Calculated properties

InH2(CH3) + H2 → InH3 + CH4 (gas-phase protonolysis) was studied in r²SCAN-D4//ωB97X-D3(BJ) (remark: the same calculation in ωB97M-V missed its lab check on activation energies), where its Δ‡H at 298 K (singlet PES, referenced to separated reactants) equals 123.5 kJ/mol.
Within BEEF-vdW on rev-vdW-DF2 geometries, an ordered monolayer of the alkyne C10H18 (R-C≡CH → RCC* + ½ H2, R = octyl) on clean Ta(110) (remark: this kind of calculation missed its lab check) is found to have a packing density with the lowest energy per molecule among 3.72, 4.35 and 5.21 of 4.35 molecules/nm².
Within r²SCAN+rVV10, Cl-covered In0.5Ga0.5As(110) at a coverage of 12.3 Cl atoms/nm², starting from the clean surface (1.46 nm² cell) (remark: a rebuilt layer, which a real surface needn't reach; from a provisional projection; the alloy is an ordered stand-in) is found to have an initial-state average ICOHP of the back bonds to As left unbroken, for surface In that gains 1 added Cl neighbours of -4.23 eV and a mean ICOHP of the intact In–As back bonds after modification, for surface In bonded to 1 added Cl of -4.02 eV.
N on O's site next to Ti on Zr's site in monoclinic ZrO2 in P21/c (charge +3, at a 3-fold site of O, C1 symmetry, local vibrational mode: the only one) was studied in HSE06 at r²SCAN's lattice (remark: its lab check passed, but had no case like this), where its vibrational frequency in the harmonic approximation equals 990 1/cm.
Within r2SCAN, Zn on In's site in InAlP2 in P-4m2 is found to have a nearest-neighbour distance dNN of Zn (neighbour: P), charge 0 of 2.37 Å, a Zn dopant offset from the lattice site at q = 0 of 0.06 Å, a nearest-neighbour distance dNN of Zn (neighbour: P), charge -1 of 2.39 Å and a Zn dopant offset from the lattice site at q = -1 of 0.01 Å.
Within ωB97M-V//r²SCAN+rVV10, the ligand transfer F* + B(CH3)3 → CH3* + BF(CH3)2, which hands CH3 to a top Mg atom (originally bonded to 5 F) on MgF2(110) slab (1.58 nm² cell) (remark: not checked against measurements; the product has a lower form) is found to have an energy of reaction between the separated reactants and the separated products of 2.33 eV and an energy change on desorption of the gaseous product of 1.15 eV.
Al(Me-amd)(C2H5)2 adsorbed on Al-terminated Ni2Al3(10-11) (Me-amd: N,N'-dimethylacetamidinate) was studied in r²SCAN+rVV10//rev-vdW-DF2 (remark: the same calculation in rev-vdW-DF2 missed its lab check on binding energies), where its Gibbs free energy change on adsorption (harmonic) at 200 °C and 10 Pa equals -0.67 eV, its Gibbs free energy change on adsorption (harmonic) at 300 °C and 10 Pa equals -0.30 eV and its Gibbs free energy change on adsorption (harmonic) at 400 °C and 10 Pa equals 0.07 eV.
Within transition-state theory on HSE06-D3(BJ)//r²SCAN+rVV10, the reaction O-V(C5H5)* + H2O → O-V(OH)* + CpH (co-reactant's ligand exchange; following O-H* + VCp2 → O-V(C5H5)* + CpH; the grafted V is bonded to one O and one OH of the surface) on SiO2(101) surface (α-cristobalite) bearing 4.9 OH/nm² as single silanols (1.63 nm² cell) (remark: r2SCAN+rVV10 missed its lab check on barriers; a lower path may exist; the products lie above the transition state) is found to have a log10(rate/s⁻¹) per free site from the gas at 1 Torr, 100 °C of -4.4, a log10(rate/s⁻¹) per free site from the gas at 1 Torr, 200 °C of -3.2, a log10(rate/s⁻¹) per free site from the gas at 1 Torr, 300 °C of -2.4, a log10(rate/s⁻¹) per free site from the gas at 1 Torr, 400 °C of -1.8, a log10 of the rate constant in s⁻¹ from the adsorbed state at 100 °C of -3.7 and a log10 of the rate constant in s⁻¹ from the adsorbed state at 200 °C of -0.4.
An ordered monolayer of the carboxylic acid C7H5F9O2 (R-COOH → RCOO* + ½ H2, R = 1H,1H,2H,2H-perfluorohexyl) on clean Cu(100) (2.63 molecules per nm², 1 per cell) was studied in r²SCAN+rVV10 on rev-vdW-DF2 geometries (remark: not checked against measurements), where its energy of reaction per attached molecule starting from the unfunctionalised substrate and the gas (negative if downhill) equals -1.68 eV and its bare-surface work function Φ0 equals 4.67 eV.
The reaction O-SiH(NMe2)2* + H2O → O-SiH(NMe2)(OH)* + HNMe2 (co-reactant's ligand exchange; following O-H* + SiH(NMe2)3 → O-SiH(NMe2)2* + HNMe2; the grafted Si is bonded to one O of the surface) on (0001) surface of α-Al2O3, hydroxylated with 15.3 bridging OH per nm² (1.37 nm² cell) was studied in HSE06-D3(BJ)//r²SCAN+rVV10, where its slab ε_LUMO referenced to the vacuum level (after the step, any evolved gas removed) equals -0.83 eV.
a free-standing (011) slab of polar orthorhombic (Pca21) Hf0.5Zr0.5O2 with 8 cation layers (polar axis c, Hf and Zr in alternate planes, with 1 × (NH2⁻ added on the positive face and H⁺ added on the negative face) per 37 Å² cell) was studied in LDA on r²SCAN+rVV10 geometries (remark: not checked against measurements; the bare film is only metastable), where its reaction energy relative to the bare film per pair of charges added to the surfaces, with uptake of NH3 (negative if favorable) equals -2.331 eV.
Within r²SCAN+rVV10//rev-vdW-DF2, the conversion of adsorbed CHCHCHCHCHCH and adsorbed oxygen into adsorbed CHCHCHCCHCH and adsorbed OH on Rh(100) (remark: not checked against measurements) is found to have a reaction energy with each species adsorbed separately of -0.09 eV.
Within self-consistent HSE06 on r²SCAN+rVV10 geometries, a shorted capacitor of polar (Pca21) Hf0.5Zr0.5O2 (001) between Re(0001) electrodes (8 cation planes thick, ordered alloy, hcp Re strained to fit the film, abrupt single-domain model, polarization counted from cubic fluorite) (remark: the same calculation in HSE06 missed its lab check; the electrode is strained by up to 5.5%; a hybrid is unreliable in the metal) is found to have an EC − EF at the interface that the polarisation points away from of 1.98 eV, a Φn (P pointing toward the interface) of 3.00 eV, a Schottky barrier for holes ΦBp (P away from the contact) of 3.81 eV and a Φp (P pointing toward the interface) of 2.80 eV.
An O atom (bonded to 3 In; 2.61 Å from the defect) at an O vacancy holding one H (charge -1; as H on metal; the missing O was bonded to 2 In and 2 Ga; nearest metals Ga at 1.8 Å, In at 2.3 Å, In at 2.6 Å, Ga at 3.4 Å and Ga at 3.5 Å) in a-InGaO (In:Ga = 3:1) was studied in r2SCAN (remark: such values missed their lab check; a learned potential made the glass; the structure isn't a minimum in HSE06; it may ionize in a larger cell; metals trap two of the electrons, and in HSE06 such forms are almost never as stable as charge +1; includes a lasting rearrangement of the glass), where its C_Q(¹⁷O) equals 4.60 MHz and its EFG asymmetry parameter η equals 0.34.
N on Si's site at the Si core of the basal 90° Shockley partial in SiC in P63mc (4H polytype, Burgers vector 1/3⟨1-100⟩, line along ⟨11-20⟩, glide plane (0001), core structure: glide set, with the single-period reconstruction, one defect per 12.3 Å of line) was studied in HSE06 on r²SCAN geometries (remark: the same calculation in r2SCAN missed its lab check in Si; the clean core has a lower form, which was corrected for), where its defect–dislocation interaction energy, attraction counted as positive, Fermi energy 0.76 eV above the valence band edge equals 2.73 eV and its defect–dislocation interaction energy, attraction counted as positive, Fermi energy 2.61 eV above the valence band edge equals 3.73 eV.
Within HSE06 on r²SCAN geometries, an O atom (bonded to 4 In; to 2 In and 1 Zn without the defect; 2.67 Å from the defect) at interstitial H (charge -1; as a hydroxyl; nearest metals Zn at 2.4 Å, In at 2.6 Å, In at 2.7 Å, In at 3.0 Å and In at 3.3 Å) in amorphous InGaZnO_x (In/Ga/Zn molar ratio 4/1/1) (remark: such values missed their lab check; a learned potential made the glass; metals trap two of the electrons, and in HSE06 such forms are almost never as stable as charge +1; includes a lasting rearrangement of the glass) is found to have a C_Q(¹⁷O) of -2.26 MHz.
The Ge-N pair (Ge_Si–N_i) in diamond cubic Si in Fd-3m, No. 227 (net spin 1 μB at charge 0 and 0 μB at charge -1, in a metastable form at charge 0) was studied in r2SCAN (remark: such barriers missed their lab check, and real ones can be far lower), where its Marcus activation energy for electron capture by the defect in charge state 0 equals 0.67 eV and its Marcus hole-capture barrier, q = -1 equals 0.00 eV.
Within rev-vdW-DF2//r²SCAN+rVV10, the reaction In(tfac)2* + F* + Htfac(g) → In(tfac)3* + HF(g) (tfac = trifluoroacetylacetonate) at a top In atom (originally bonded to 3 O and 3 F) on fluorinated bixbyite In2O3(111), with 3.4 F per nm² (1.78 nm² cell) (remark: not checked against measurements; a state may be metastable) is found to have a ΔE_rxn for the ligand-uptake step of 1.49 eV.
the gas-phase protolysis ZrCl3I + HI → ZrCl2I2 + HCl was studied in PBE0-D3(BJ)//ωB97X-D3(BJ) (remark: the same calculation in ωB97M-V missed its lab check on transition metals' reaction enthalpies), where its enthalpy change from reactants to products at 298 K equals 10.1 kJ/mol.
an m-Hf0.5Zr0.5O2 (-111) slab in vacuum (P21/c, 6 cation layers) (Hf and Zr in alternate planes, 2×1 cell, bare, doped with 1 Si for Hf per 88 Å² cell, dopants in the outermost cation layer) was studied in LDA on r²SCAN+rVV10 geometries (remark: not checked against measurements), where its energy of solution of silicon from α-cristobalite, releasing monoclinic HfO2 equals 0.764 eV per Si and its change in vacuum-level offset upon doping (face nearer the dopants minus far face) equals 0.40 eV.
Within optB88-vdW on rev-vdW-DF2 geometries, an ordered monolayer of the thiol C10H5F17S (R-SH → RS* + ½ H2, R = 1H,1H,2H,2H-perfluorodecyl) on clean Re(0001) (3.81 molecules per nm², 1 per cell) (remark: this kind of calculation missed its lab check; such changes were mostly too negative; noisy by about 0.05 eV) is found to have an overlayer-induced change in work function ΔW of -0.35 eV.
Within DD-PBE0 on HSE06 geometries, Si on Hf's site next to interstitial Li in monoclinic HfO2 in P21/c (charge 0, spin 1/2, about C1 symmetry, nucleus: Si with 3 O at 1.64 to 1.67 Å and 1 Li at 2.36 Å, part of the defect and with the most spin) (remark: this charge is never the stable one) is found to have an atomic spin population (Voronoi partitioning) of 0.531 electrons.
Si on Ge's site next to Y on Ge's site in alpha-quartz GeO2 in P3121 (charge 0, spin 1/2, about C1 symmetry, nucleus: O with 1 Ge at 1.80 Å and 1 Y at 2.48 Å, with the most spin) was studied in r²SCAN on HSE06 geometries (remark: a lower, rearranged state exists; in a test radical the isotropic part was over 25% off the all-electron value), where its ¹⁷O isotropic hyperfine coupling constant equals -94.9 MHz and its axial component of the ¹⁷O hyperfine tensor, (A∥ − A_iso)/2 equals -126 MHz.
the interfacial fluorine interstitial in coincidence-matched CoSi2(111)/3C-SiC(111) with Si termination on both slabs (most stable site, one solute atom per 1.10 nm², matched at 9:13 surface cells, rotated by 13.9°, SiC strained by 1.5% and 1.5%) was studied in r2SCAN (remark: an idealized interface, with no sites tried inside the SiC), where its distance between the fluorine solute and its closest cobalt neighbor equals 2.10 Å and its F solute Voronoi volume equals 14.7 Å3.